Calculated properties

harmonic transition-state theory on rev-vdW-DF2 gives the reaction SiH3CH3* → SiH2CH3* + H* on Co/Si-terminated CoSi(100) precovered with 3.4 CO per nm² (1.17 nm² cell) (remark: this method missed its lab check on clean surfaces' barriers) a log10 of the forward rate constant in s⁻¹ (200 °C) of 11.4, a log10 of the forward rate constant in s⁻¹ (300 °C) of 11.8, a log10 of the forward rate constant in s⁻¹ (400 °C) of 12.0, a log10 of the backward rate constant in s⁻¹ (300 °C, per site at unit coverages) of 9.7 and a log10 of the reaction probability per collision from the gas (300 °C, if the layer doesn't block it) of 0.0.
harmonic transition-state theory on optB88-vdW//rev-vdW-DF2 predicts that the reaction SiHCl3* → SiHCl2* + Cl* on Si-terminated tetragonal MoSi2(112) precovered with 3.6 (Cp) per nm² (1.65 nm² cell) (remark: the same calculation in rev-vdW-DF2 missed its lab check on clean surfaces' barriers; the barrier may be too high, as the path starts above the reactants' lowest state; the layer rearranges into a higher form than its reference, and a lower one may exist; the search may have missed a lower arrangement of the layer; DFT didn't follow the whole path) has a log10 of the forward rate constant in s⁻¹ (200 °C) of -7.1, a log10 of the forward rate constant in s⁻¹ (300 °C) of -3.8, a log10 of the forward rate constant in s⁻¹ (400 °C) of -1.5 and a log10 of the reaction probability per collision from the gas (300 °C, if the layer doesn't block it) of -15.9.
harmonic transition-state theory on optB88-vdW//rev-vdW-DF2 gives the reaction Rh(EtCp)(cod)* → Rh(cyclo[CCH2CH2CHCHCH2CH2CH])(EtCp)* + H* on Rh(211) (cod: 1,5-cyclooctadiene) (remark: the same calculation in rev-vdW-DF2 missed its lab check on barriers; an adsorbate's ring lies on the surface, and has nearly left its metal) a log10 of the forward rate constant in s⁻¹ (200 °C) of 8.1, a log10 of the forward rate constant in s⁻¹ (300 °C) of 8.9, a log10 of the forward rate constant in s⁻¹ (400 °C) of 9.5 and a log10 of the backward rate constant in s⁻¹ (300 °C, per site at unit coverages) of 3.4.
harmonic transition-state theory on optB88-vdW//rev-vdW-DF2 predicts that N2* cracking to 2 atomic N* on a RuAl(110) slab with an Al/Ru mixed termination (remark: the same calculation in rev-vdW-DF2 missed its lab check on barriers) has a log10 of the forward rate constant in s⁻¹ (200 °C) of -7.7, a log10 of the forward rate constant in s⁻¹ (300 °C) of -4.3, a log10 of the forward rate constant in s⁻¹ (400 °C) of -1.9, a log10 of the backward rate constant in s⁻¹ (300 °C, per site at unit coverages) of -10.3 and a log10 of the reaction probability per collision from the gas (300 °C) of -12.0.
harmonic transition-state theory on RPBE//rev-vdW-DF2 gives the elementary step SiFI2* → SiFI* + I* on the Si-terminated ZrSi2(021) surface, axes c < a < b a log10 of the forward rate constant in s⁻¹ (200 °C) of 10.7, a log10 of the forward rate constant in s⁻¹ (300 °C) of 11.1, a log10 of the forward rate constant in s⁻¹ (400 °C) of 11.3 and a log10 of the backward rate constant in s⁻¹ (300 °C, per site at unit coverages) of 2.3.
harmonic transition-state theory on RPBE//rev-vdW-DF2 predicts that the dissociation of adsorbed SiH3 into adsorbed SiH2 and H on Pt(111) (remark: the saddle is mainly another motion than the bond's breaking) has a log10 of the forward rate constant in s⁻¹ (200 °C) of 11.8, a log10 of the forward rate constant in s⁻¹ (300 °C) of 11.8, a log10 of the forward rate constant in s⁻¹ (400 °C) of 11.8 and a log10 of the backward rate constant in s⁻¹ (300 °C, per site at unit coverages) of 4.4.
harmonic transition-state theory on RPBE//rev-vdW-DF2 predicts that Al–(Me-amd) bond cleavage in Al(Me-amd)Cl2* on Al-terminated NiAl(100), giving AlCl2* + Me-amd* (Me-amd: N,N'-dimethylacetamidinate) has a log10 of the forward rate constant in s⁻¹ (200 °C) of 9.0, a log10 of the forward rate constant in s⁻¹ (300 °C) of 9.9, a log10 of the forward rate constant in s⁻¹ (400 °C) of 10.5 and a log10 of the reaction probability per collision from the gas (300 °C) of 0.0.
harmonic transition-state theory on RPBE//rev-vdW-DF2 gives Ta(NH3)Br5(ads) → TaBr5(ads) + NH3(ads) on ε-TaN(10-11) (N termination) (remark: the path may rise further; only an estimate, as no saddle converged; a reactant or product has no intact minimum; further bonds break past the saddle) a log10 of the forward rate constant in s⁻¹ (200 °C) of 13.0, a log10 of the forward rate constant in s⁻¹ (300 °C) of 13.1 and a log10 of the forward rate constant in s⁻¹ (400 °C) of 13.1.
harmonic transition-state theory on rev-vdW-DF2 gives the surface reaction SiCl4_ad → SiCl3_ad + Cl_ad on Si-terminated Mo3Si(110) in the presence of 5.9 coadsorbed I per nm² (slab cell with a surface area of 1.35 nm²) (remark: this method missed its lab check on clean surfaces' barriers; the layer rearranges into a higher form than its reference, and a lower one may exist; DFT didn't follow the whole path; may be too fast, as any rise to the separated fragments isn't counted) a log10 of the forward rate constant in s⁻¹ (200 °C) of -16.0, a log10 of the forward rate constant in s⁻¹ (300 °C) of -11.2, a log10 of the forward rate constant in s⁻¹ (400 °C) of -7.8 and a log10 of the reaction probability per collision from the gas (300 °C, if the layer doesn't block it) of -24.7.
harmonic transition-state theory on r2SCAN+rVV10//rev-vdW-DF2 gives the reaction Hf(cyclo[CCHCHCHCH])(N(CH3)2)3* → Hf(N(CH3)2)3* + cyclo[CCHCHCHCH]* on Hf/N-terminated HfN(100) (remark: the same calculation in rev-vdW-DF2 missed its lab check on barriers; an adsorbate's ring lies on the surface, and has nearly left its metal; no saddle was found on the path) a log10 of the forward rate constant in s⁻¹ (200 °C) of 8.1, a log10 of the forward rate constant in s⁻¹ (300 °C) of 9.1 and a log10 of the forward rate constant in s⁻¹ (400 °C) of 9.8.
harmonic transition-state theory on RPBE//rev-vdW-DF2 gives the C2H2* → CHC* + H* step on CsCl-type RuSi(110) with Ru/Si termination and a SiCl precoverage of 9.3 nm⁻² (slab cell with a surface area of 0.97 nm²) (remark: the surface itself rearranges; the layer rearranges into a lower form than its reference; the layer has a lower arrangement that the search missed) a log10 of the forward rate constant in s⁻¹ (200 °C) of -9.4, a log10 of the forward rate constant in s⁻¹ (300 °C) of -5.3 and a log10 of the forward rate constant in s⁻¹ (400 °C) of -2.5.
harmonic transition-state theory on rev-vdW-DF2 gives the reaction TiCpCl3* + H* → TiCl3* + CpH* on Si-terminated C54-TiSi2(111) precovered with 13.9 H per nm² (slab cell with a surface area of 1.36 nm²) (remark: this method missed its lab check on clean surfaces' barriers; the surface itself rearranges; the barrier may be too high, as the path starts above the reactants' lowest state; the layer rearranges into a higher form than its reference, and a lower one may exist; may include a further rebuilding of the surface; only an estimate, as no saddle converged; may be too fast, as any rise to the separated fragments isn't counted; further bonds break past the saddle) a log10 of the forward rate constant in s⁻¹ (200 °C, per site at unit coverages) of -27.3, a log10 of the forward rate constant in s⁻¹ (300 °C, per site at unit coverages) of -20.3 and a log10 of the forward rate constant in s⁻¹ (400 °C, per site at unit coverages) of -15.4.
harmonic transition-state theory on RPBE//rev-vdW-DF2 predicts that SiH3N(CH3)2* → SiH2N(CH3)2* + H* on CoSi2(111), Si-terminated, 1.3 iPr-amd nm⁻² precoverage (1.49 nm² cell, iPr-amd: N,N'-diisopropylacetamidinate) (remark: it may split as it lands; may be too fast, as any rise to the separated fragments isn't counted; the reactant is unbound in this method, so this means little) has a log10 of the forward rate constant in s⁻¹ (200 °C) of 8.2, a log10 of the forward rate constant in s⁻¹ (300 °C) of 9.0 and a log10 of the forward rate constant in s⁻¹ (400 °C) of 9.5.
harmonic transition-state theory on rev-vdW-DF2 gives the reaction Al(C2H5)2(dmap)* → Al(C2H5)2* + dmap* on Al-terminated θ-CuAl2(001) (dmap: 1-dimethylamino-2-propoxide) (remark: this method missed its lab check on barriers; no saddle, and the path may rise further) a log10 of the forward rate constant in s⁻¹ (200 °C) of 7.1, a log10 of the forward rate constant in s⁻¹ (300 °C) of 8.2, a log10 of the forward rate constant in s⁻¹ (400 °C) of 9.1, a log10 of the backward rate constant in s⁻¹ (300 °C, per site at unit coverages) of 9.6 and a log10 of the reaction probability per collision from the gas (300 °C) of 0.0.
harmonic transition-state theory on rev-vdW-DF2 predicts that the reaction WCl* → W* + Cl* on Si-terminated tetragonal WSi2(112) precovered with 14.5 O per nm² (1.24 nm² cell) (remark: this method missed its lab check on clean surfaces' barriers; the surface itself rearranges; the layer rearranges into a higher form than its reference, and a lower one may exist; the layer has a lower arrangement that the search missed; the barrier may be too high, as the path starts above the reactants' lowest state; may include a further rebuilding of the surface; no saddle, and the path may rise further) has a log10 of the forward rate constant in s⁻¹ (200 °C) of 0.2, a log10 of the forward rate constant in s⁻¹ (300 °C) of 2.3 and a log10 of the forward rate constant in s⁻¹ (400 °C) of 3.8.
harmonic transition-state theory on r2SCAN+rVV10//rev-vdW-DF2 predicts that dissociation of adsorbed Mo(cyclo[CCHCHCHCHCH]) into Mo* and cyclo[CCHCHCHCHCH]* on Mo(321) (remark: the same calculation in rev-vdW-DF2 missed its lab check on barriers; an adsorbate's ring lies on the surface, and has nearly left its metal; the barrier may be far too high, as the path may not begin at the reactant's lowest pose) has a log10 of the forward rate constant in s⁻¹ (200 °C) of -2.2, a log10 of the forward rate constant in s⁻¹ (300 °C) of 0.3 and a log10 of the forward rate constant in s⁻¹ (400 °C) of 2.2.
harmonic transition-state theory on r2SCAN+rVV10//rev-vdW-DF2 predicts that the reaction AlCl3* → AlCl2* + Cl* on Al-terminated γ-TiAl(110) precovered with 8.8 CH3 per nm² (slab cell with a surface area of 1.37 nm²) (remark: the same calculation in rev-vdW-DF2 missed its lab check on clean surfaces' barriers; the surface itself rearranges; the layer rearranges into a lower form than its reference; the layer has a lower arrangement that the search missed; counts from the reactant's rearranged layer; the search may have missed a lower arrangement of the layer; may include a further rebuilding of the surface; the layer is metastable; no saddle, and the path may rise further; the slab's lower magnetic state isn't used; may be too fast, as any rise to the separated fragments isn't counted) has a log10 of the forward rate constant in s⁻¹ (200 °C) of 11.1, a log10 of the forward rate constant in s⁻¹ (300 °C) of 11.3 and a log10 of the forward rate constant in s⁻¹ (400 °C) of 11.5.
harmonic transition-state theory on r2SCAN+rVV10//rev-vdW-DF2 predicts that the reaction SiH3N(C(CH3)(NCH3))(CH3)* → Me-amd* + SiH3* on Ni/Si-terminated NiSi(010) (axes b < a < c) (Me-amd: N,N'-dimethylacetamidinate) (remark: the same calculation in rev-vdW-DF2 missed its lab check on barriers; it probably has a faster way to split) has a log10 of the forward rate constant in s⁻¹ (200 °C) of 8.5, a log10 of the forward rate constant in s⁻¹ (300 °C) of 9.2, a log10 of the forward rate constant in s⁻¹ (400 °C) of 9.8 and a log10 of the reaction probability per collision from the gas (300 °C) of 0.0.
harmonic transition-state theory on RPBE//rev-vdW-DF2 predicts that the reaction Ti(HN(CH3)2)(N(CH3)2)2Cp(NH)* → Ti(N(CH3)2)2Cp(NH)* + HN(CH3)2* on N/Ti-terminated TiN(100) (remark: only an estimate, as no saddle converged) has a log10 of the forward rate constant in s⁻¹ (200 °C) of 13.0, a log10 of the forward rate constant in s⁻¹ (300 °C) of 13.1, a log10 of the forward rate constant in s⁻¹ (400 °C) of 13.1 and a log10 of the backward rate constant in s⁻¹ (300 °C, per site at unit coverages) of 8.2.
harmonic transition-state theory on rev-vdW-DF2 predicts that BH3* + F* → BH2* + HF* on Ru(0001) predosed to 11.8 F per nm² (slab cell with a surface area of 1.02 nm²) (remark: this method missed its lab check on clean surfaces' barriers; only an estimate, as no saddle converged) has a log10 of the forward rate constant in s⁻¹ (200 °C, per site at unit coverages) of -2.2, a log10 of the forward rate constant in s⁻¹ (300 °C, per site at unit coverages) of 0.5 and a log10 of the forward rate constant in s⁻¹ (400 °C, per site at unit coverages) of 2.5.
harmonic transition-state theory on r2SCAN+rVV10//rev-vdW-DF2 gives the decomposition of *Ir(CH2CHCH2)(CO)3 to *Ir(CO)3 and *CH2CHCH2 on NH-modified Ir(111) (NH coverage 5.6 nm⁻²) (slab cell with a surface area of 1.61 nm²) (remark: the same calculation in rev-vdW-DF2 missed its lab check on clean surfaces' barriers; a bond is so stretched that an adsorbate may be little more than its pieces; a ligand is bound by another atom than usual; the layer rearranges into a higher form than its reference, and a lower one may exist; an adsorbed state may be short-lived; the layer has a lower arrangement that the search missed; the barrier may be far too high, as the path may not begin at the reactant's lowest pose; the search may have missed a lower arrangement of the layer; the barrier may be far too high, as the top wasn't joined to the reactant; no saddle, as the path falls straight to the products; may be too fast, as any rise to the separated fragments isn't counted) a log10 of the forward rate constant in s⁻¹ (200 °C) of 2.6, a log10 of the forward rate constant in s⁻¹ (300 °C) of 4.4 and a log10 of the forward rate constant in s⁻¹ (400 °C) of 5.6.
harmonic transition-state theory on RPBE//rev-vdW-DF2 predicts that the reaction Cu(P(CH3)3)(acac)* → Cu(acac)* + P(CH3)3* on Al/Cu-terminated η2-CuAl(001) (axes b < c < a) (acac: acetylacetonate) has a log10 of the forward rate constant in s⁻¹ (200 °C) of 3.6, a log10 of the forward rate constant in s⁻¹ (300 °C) of 5.1, a log10 of the forward rate constant in s⁻¹ (400 °C) of 6.2, a log10 of the backward rate constant in s⁻¹ (300 °C, per site at unit coverages) of 5.2 and a log10 of the reaction probability per collision from the gas (300 °C) of -2.3.
harmonic transition-state theory on r2SCAN+rVV10//rev-vdW-DF2 predicts that the surface reaction SiH2Cl2_ad → SiHCl2_ad + H_ad on Si-terminated TaSi2(10-12) in the presence of 17.7 coadsorbed Ta per nm² (slab cell with a surface area of 1.53 nm²) (remark: the same calculation in rev-vdW-DF2 missed its lab check on clean surfaces' barriers; the surface itself rearranges; an adsorbed state may be short-lived; it may split as it lands; the layer has a lower arrangement that the search missed; the barrier may be far too high, as the path may not begin at the reactant's lowest pose; the saddle is mainly another motion than the bond's breaking; further bonds break past the saddle) has a log10 of the forward rate constant in s⁻¹ (200 °C) of -16.1, a log10 of the forward rate constant in s⁻¹ (300 °C) of -10.8 and a log10 of the forward rate constant in s⁻¹ (400 °C) of -7.2.
harmonic transition-state theory on RPBE//rev-vdW-DF2 gives the reaction SiCl* + H* → HCl* + Si* on Si/Ti-terminated Ti5Si3(0001) (remark: the program warned about an electronic state; only an estimate, as no saddle converged) a log10 of the forward rate constant in s⁻¹ (200 °C, per site at unit coverages) of -9.9, a log10 of the forward rate constant in s⁻¹ (300 °C, per site at unit coverages) of -5.9, a log10 of the forward rate constant in s⁻¹ (400 °C, per site at unit coverages) of -3.1 and a log10 of the backward rate constant in s⁻¹ (300 °C, per site at unit coverages) of 11.4.